MgCuO2 (R-3m) was studied in PBE, where its DOS within ~0.2 eV of EF equals 0.794 states/eV per atom, its avg. Fermi velocity vF equals 1.321 10⁵ m/s, its spin polarization around the Fermi energy equals -99.85 % and its highest spin magnetic moment among all atomic sites equals 0.595 Bohr magnetons. Within LDA, ZrTiN2 (P-6m2) (-0.75% biaxial strain in the (0001) plane) is found to have a DOS within ~0.2 eV of EF of 0.275 states/eV per atom, a strain energy per atom of 2.699 meV/atom and a mean in-plane normal stress in the tension-positive convention of -4.911 GPa. Within PBEsol, tantalum niobium tungsten carbide (Ta2Nb2WC5) (R-3m, rhombohedral) (+2% biaxial strain in the (0001) plane) (remark: doubtful: the k-mesh, or the interpolation on it, may be too coarse) is found to have a DOS within ~0.2 eV of EF of 0.382 states/eV per atom. Within PW91, CsCl-type ZnAg (+1.5% shear strain between [001] and [110]) is found to have a DOS within ~0.2 eV of EF of 0.243 states/eV per atom and an avg. Fermi velocity vF of 14.17 10⁵ m/s. As measured, Pd (Fm-3m) has a shear modulus of 43 GPa (polycrystal), a Young's modulus of 115 GPa, a C11 of 234 GPa and a C12 of 176.1 GPa (0 K, adiabatic). Within PBE, Pd (Fm-3m, cubic) is found to have a DOS within ~0.2 eV of EF of 2.259 states/eV per atom, an avg. Fermi velocity vF of 2.783 10⁵ m/s, a GH of 46.23 GPa, a polycrystalline Young's modulus (Hill) of 127.3 GPa, a C11 of 206.1 GPa and a C12 of 154.4 GPa. A freestanding sheet of tantalum molybdenum telluride (TaMoTe4) was studied in r2SCAN+rVV10, where its DOS within ~0.2 eV of EF equals 0.638 states/eV per atom. A freestanding sheet of SnZrSe2Te2 (+3% biaxial strain in its plane) was studied in r2SCAN, where its DOS within ~0.2 eV of EF equals 0.199 states/eV per atom, its strain energy per atom equals 13.06 meV/atom and its average in-plane stress σ2D (+ tensile, − compressive) equals 1.083 N/m. the W-Pt compound WPt (Cmmm, orthorhombic) (on the lattice of WAg) was studied in PBE, where its DOS within ~0.2 eV of EF equals 1.221 states/eV per atom and its avg. Fermi velocity vF equals 4.460 10⁵ m/s.